At the r²SCAN level, CaGaAl (space group P-6m2) shows a density of electronic states at ε$_{F}$ of 0.41 per eV per atom.
At the r²SCAN level, monoclinic Mg$_{17}$MnAl$_{11}$ intermetallic (space group Cm, monoclinic) shows a density of electronic states at ε$_{F}$ of 0.35 per eV per atom.
According to r²SCAN, La2ScNi2 (space group P4/mbm) has a density of electronic states at ε$_{F}$ of 1.02 per eV per atom.
According to r²SCAN, tetragonal NbRu$_{2}$Cu intermetallic (space group P4/mmm, tetragonal) has a density of electronic states at ε$_{F}$ of 0.86 per eV per atom.
At the r²SCAN level, Ta2Nb4C3S3 (space group C2/c) shows a density of electronic states at ε$_{F}$ of 0.43 per eV per atom.
At the r²SCAN level, monoclinic Cu$_{7}$AgAu$_{4}$ intermetallic (space group C2/m, monoclinic) shows a density of electronic states at ε$_{F}$ of 0.26 per eV per atom.
At the r²SCAN level, tetragonal ScPdPt$_{6}$ intermetallic (space group P4/mmm, tetragonal) shows a density of electronic states at ε$_{F}$ of 1.03 per eV per atom.
According to r²SCAN, Ti3Ni2Ru (space group P4/mmm) has a density of electronic states at ε$_{F}$ of 0.84 per eV per atom.
According to r²SCAN, Y3NiZn2 (space group Pnma) has a density of electronic states at ε$_{F}$ of 0.62 per eV per atom.
At the r²SCAN level, tetragonal Ba$_{2}$CuAl$_{4}$Si$_{3}$ (barium copper aluminum silicide) (space group P-4m2, tetragonal) shows a density of electronic states at ε$_{F}$ of 0.27 per eV per atom.
At the r²SCAN+rVV10 level, Sr2Pd3Sb3 (space group Immm) shows a density of electronic states at ε$_{F}$ of 0.28 per eV per atom.
At the r²SCAN level, Cr3Fe3GeAs2 (space group P-62m) shows a density of electronic states at ε$_{F}$ of 0.63 per eV per atom.
According to r²SCAN, Sc6Ni2As (space group Immm) has a density of electronic states at ε$_{F}$ of 0.82 per eV per atom.
At the r²SCAN level, orthorhombic MgMn$_{4}$Pd$_{5}$ intermetallic (space group Pmmm, orthorhombic) shows a density of electronic states at ε$_{F}$ of 0.19 per eV per atom.
At the r²SCAN+rVV10 level, monoclinic Cs$_{2}$YPaS$_{4}$ (cesium yttrium protactinium sulfide) (space group P2/m, monoclinic) shows a density of electronic states at ε$_{F}$ of 0.52 per eV per atom.
At the r²SCAN+rVV10 level, rhombohedral Ca$_{2}$PtAl intermetallic (space group R3m, rhombohedral) shows a density of electronic states at ε$_{F}$ of 0.66 per eV per atom.